Computed values

orthorhombic Co2SbAs (Pmmn) by r²SCAN → elastic constant (C44) 95.7 GPa, elastic constant (C55) 46.8 GPa, elastic constant (C66) 97.0 GPa
Ag5AuF6 (C2/m) by r²SCAN → mean Bader basin volume (Ag) 17.5 Å³, mean Bader basin volume (Au) 20.1 Å³, mean Bader basin volume (F) 11.9 Å³